(110) Ni₄PdFe surface (space group No. 12), film 9.6 angstroms in thickness
functional: EAM (force field)
surface energy: 1.90 J/m2

(001) Pd₂AsSe surface (space group No. 14), film 14.2 angstroms in thickness
functional: AM05
density of states N(E) averaged over approximately E_F ± 0.2 eV: 0.502 states/eV per atom

NaAlI4 (space group I-4)
functional: B1WC
calculated largest energy gap near the Fermi level: 4.871 eV
calculated energy gap between occupied and unoccupied states: 4.871 eV

Sc6PtCu5 (space group Cmmm), (010) surface, 6.8 Å film
functional: GGA-PBEsol
electron work function: 3.54 eV

Ni₂Fe (space group No. 189), point defect Au_Fe (site 1 of 2), 1 in every 9 substituted
functional: HSE06 hybrid DFT
remark: doubtful: the cells may be in different spin or electronic states, so their differences needn't come from the stated change
density of states N(E) averaged over approximately E_F ± 0.4 eV: 0.293 states/eV per atom
degree of spin polarisation around E_F: -21.97 %
net spin magnetization integrated over the cell: 41.81 μB
largest single-site spin moment (m_max): 3.411 μB

GaAl4As2Sb3 (space group I-4m2), Cd substituting for Ga, 1 in 5
functional: HLE17
calculated largest energy gap near the Fermi level: 1.322 eV
calculated energy gap between occupied and unoccupied states: 0.000 eV

SnGeSi₄N₈ (space group No. 6)
functional: MACE-MPA-0 (machine-learned potential)
isotropic shear modulus μ (Hill approximation): 76.21 GPa
Hill-averaged Young's modulus: 200.7 GPa
maximum phonon frequency at Γ (simulation cell): 971.3 cm-1
E_mix (ref. GeSi₂N₄ and SnSi₂N₄, both P21/m): 23.81 meV per atom
ν_VRH: 0.317
Vickers hardness predicted by an empirical model: 11.51 GPa

chromium monosilicide (space group No. 129), point defect Cᵢ×, 32-site supercell
functional: r2SCAN meta-GGA
largest host-atom relaxation distance: 0.278 Å